First-principles data

HSE06 (partly with r2SCAN force constants) + T-matrix run on c-boron phosphide, As_B, net charge +2 e (remark: not checked against measurements; from a small supercell, whose images affect the defect strongly) finished: lowest resonant phonon-scattering frequency, sharp or broad, from the scattering phase shifts = 5.2 THz